{"compound": "an O vacancy holding one H in amorphous InGaZnO4 of low density (5.53 g/cm³)", "system": "mean over sites", "method": "HSE06 (relaxed in HSE06) + transition-state theory with r2SCAN prefactors", "remark": "a learned potential made the glass; not checked against measurements", "log10 k_hop(100 °C) in s⁻¹, minimum-Ea H migration between metal cations, defect charge +1": -4.8, "log10 k_hop(250 °C) in s⁻¹, minimum-Ea H migration between metal cations, defect charge +1": 0.4, "log10 k_hop(400 °C) in s⁻¹, minimum-Ea H migration between metal cations, defect charge +1": 3.3}
{"compound": "Si(100)-(2×1), with one I on each dimer atom", "system": "etch step (*Si)2(*SiI)SiI + H2O(g) → (*Si)2SiI(OH) + *SiHI (H2O breaking the Si-Si dimer bond), 1.18 nm² cell", "method": "r2SCAN+rVV10", "remark": "includes the strain of a crowded layer", "ΔZPE‡ (relative to the adsorbed state) [eV]": -0.10, "transition-state ZPVE relative to that of the separated reactants [eV]": -0.06, "vibrational zero-point correction to ΔE_ads of the unreacted molecule [eV]": 0.04, "ΔZPE_rxn (separated reactants → product) [eV]": 0.01}
{"compound": "second transition state in the aqueous cleavage of the Ge-Ge bond of Ge(OGeH3)2(GeH3)-GeH3 (a cluster model of germanium under its native oxide) by water", "system": "3 further explicit waters, in pure water, associative path; at this point: Ge-Ge breaks", "method": "ωB97M-V/SMD//B3LYP-D4", "Ge-Ge Wiberg bond order (bond to the leaving group)": 0.22, "q_IAO(central Ge) [e]": 1.24, "IAO atomic charge on the departing Ge atom [e]": -0.35}
{"compound": "InP", "system": "Si–H complex (Si_In–Hᵢ), charge +1, spin 1/2, about C3v symmetry, nucleus: In with 4 P at 2.54 to 2.55 Å, 2.55 Å from the atom with the most spin, mean of 3 alike", "method": "HSE06 hybrid DFT", "remark": "this charge is never the stable one; the isotropic part lacks core polarization", "Fermi contact hyperfine parameter a of ¹¹⁵In [MHz]": -43.1, "b(¹¹⁵In) (A∥ = a + 2b) [MHz]": -1.55}
{"compound": "clean (1̄11) surface of monoclinic ZrO₂", "system": "ordered monolayer of the alcohol C10H5F17O (R-OH → RO* + H*, R = 1H,1H,2H,2H-perfluorodecyl, H* on a surface anion), 3-molecule cell, 3.38 molecules/nm²", "method": "rev-vdW-DF2", "remark": "this kind of calculation missed its lab check; such changes were mostly too negative; protons moved, so the layer isn't quite the equation's product", "work function change upon coating (vacuum level shift, no band bending) [eV]": 0.01}
{"compound": "amorphous In-Ga-Zn oxide (In:Ga:Zn = 1:1:4)", "system": "10 non-hydroxyl O atoms (those within 4 Å of the defect) at interstitial H (charge +1; as a hydroxyl; nearest metals Zn at 2.4 Å, Zn at 2.4 Å, Zn at 2.4 Å, Zn at 2.6 Å and In at 2.7 Å)", "method": "r2SCAN meta-GGA", "remark": "not checked against measurements; a learned potential made the glass; includes a lasting rearrangement of the glass; without the cell's charged background, about 0.2 eV higher per unit of positive charge", "site-averaged initial-state O 1s CLBE shift relative to the same sites without the defect [eV]": 0.06}
{"compound": "diffusion of the interstitial O along the metastable form of the Σ5 (310)[001] symmetric tilt grain boundary in θ-CuAl2", "method": "r2SCAN meta-GGA", "remark": "not checked against measurements; metastable, as the host can rebuild around the defect", "migration barrier Em, [001] direction [eV]": 1.07, "migration barrier Em, [13̄0] direction [eV]": 2.09, "lowest-direction migration energy relative to bulk [eV]": -0.30, "migration barrier in the easiest direction minus the bulk's, plus the segregation energy [eV]": -0.62}
{"compound": "amorphous SiO₂ with a surface OH density of 4.1 nm⁻²", "system": "etch step (*O)3SiF + HCl(g) + NH3(g) → (*O)2SiClF + *OH + NH3(g) (HCl breaking the Si-O back bond, with NH3 as the proton's relay), site: Si, initial bonds: F 1.58 Å, O 1.60 Å, O 1.61 Å, O 1.63 Å, bond broken: 1.63 Å, cell area: 1.45 nm²", "method": "RPBE//r2SCAN+rVV10", "remark": "r2SCAN+rVV10 missed its lab check on barriers; a higher saddle may lie on the way; one patch of a glass that a learned potential made; one site of one small amorphous model; the reference surface relaxed to a lower form; the saddle covers only a later part of the step; the saddle covers only part of the step; the surface is metastable, as it has a lower form", "reverse activation energy relative to the adsorbed products [eV]": 1.81}
{"compound": "SiI₃N(CH₃)₂(ads) → SiI₂N(CH₃)₂(ads) + I(ads) on tetragonal MoSi₂(110) (Mo/Si termination)", "method": "RPBE//rev-vdW-DF2", "remark": "not checked against measurements; an adsorbate has partly split", "surface reaction energy ΔE, each adsorbate in its own cell [eV]": -1.08}
{"compound": "perovskite BaTiO3 with 1 Ga for Ti and 1 Ta for Ti in 8 formula units", "system": "lowest arrangement found, stress-free, space group Cm, pseudocubic axes a ≤ b ≤ c", "method": "DFT-LDA", "remark": "the same calculation in PBEsol on the r2SCAN+rVV10 structure missed its lab check", "optical dielectric constant along the a axis": 5.95, "high-frequency relative permittivity ε∞ in the b direction": 5.95, "high-frequency relative permittivity parallel to the c axis": 5.90}
{"compound": "a-Mo₇₂Si₁₈O₁₀", "system": "amorphized by a melt-quench cycle", "method": "LDA on PBEsol geometries", "remark": "a learned potential made the glass", "electronic density of states at the Fermi energy [states/(eV atom)]": 0.67}
{"compound": "elementary step WOF₄* → WOF₃* + F* on tetragonal WSi₂(112) (Si termination) with N(CH₃)₂ pre-adsorbed at 3.2 per nm²", "system": "in-plane cell area 1.24 nm²", "method": "harmonic transition-state theory on RPBE//rev-vdW-DF2", "remark": "any barrier to entering the layer is left out; DFT didn't follow the whole path; may be too fast, as any rise to the separated fragments isn't counted", "log10(reaction probability per collision from the gas) at 300 °C, site blocking by the layer ignored": -13.2}
{"compound": "bare Ta(110)", "system": "Al atom (in C2H5Al; bonded to 2 C, and to 2 Ta of the surface) of reacted AlMe3 (split into C2H5Al (on Ta), H (on Ta) and CH3 (on Ta)), coverage 0.81 per nm²", "method": "r2SCAN on r2SCAN+rVV10 geometries", "remark": "other products may be lower", "initial-state Bader charge of Al (no core hole) [e]": 1.23, "Bader charge on Al in the core-hole state, including the charge of the hole [e]": 0.50, "number of electrons gained by the adsorbate on core-hole formation from Bader analysis, which overestimates the charge transfer": 1.42}
{"compound": "CdTe", "system": "Ag–P complex (Ag_Cd–P_Te), charge +2, atom: P with 1 Ag at 2.33 Å and 2 Te at 2.58 Å, part of the defect", "method": "r2SCAN meta-GGA", "ground-state partial charge on phosphorus from Bader analysis [e]": -0.19}
{"compound": "an O vacancy with added H near the interface of amorphous SiO2 on amorphous InGaZnO4 (model 2)", "system": "3.2 Å into the amorphous InGaZnO4 from interface 1", "method": "r2SCAN meta-GGA", "remark": "one site in one model; the defect moves or rebonds away from this site; an unsure charge correction; a lower structure may be missing; the passivant doesn't stay bonded at the defect; includes a wider rearrangement of the stack; not checked against measurements", "passivation energy with respect to molecular H₂ for EF at midgap of amorphous InGaZnO₄ (exothermic < 0) [eV]": -1.27}
{"compound": "a-Al₂O₃/ML-WSe₂", "system": "Al atom (bonded to 6 O at 1.81 to 2.08 Å; 2.0 Å from the defect's centre; 3.4 Å into the amorphous Al2O3 from the interface) at an O dangling bond (backed by one Al) (charge -1; 1.7 Å into the amorphous Al2O3 from the interface) in a stack", "method": "HSE06 on HSE06+D3(BJ) geometries", "remark": "one small model of the interface; includes a wider rearrangement of the stack; a bond of the stack has broken; the defect has rebonded away from its first site", "IAO atomic charge of aluminum in the electronic ground state [e]": 1.29}